Within r2SCAN+rVV10, trigonal In2Al4N3Sb3 [#156] is found to have a formation enthalpy of -0.33 eV/atom.
orthorhombic Ba2OI2 [#72] was studied in DFT (LDA), where its formation enthalpy equals -2.57 eV/atom.
As measured, CdTiO3 (α) has a formation enthalpy of -294.42 kcal/mol (298 K). Within SevenNet-0 (machine-learned potential), cubic perovskite cadmium metatitanate [#221] is found to have a formation enthalpy of -2.11 eV/atom.
tetragonal Li2TaSbO6 [#83] was studied in MS2, where its formation enthalpy equals -2.22 eV/atom.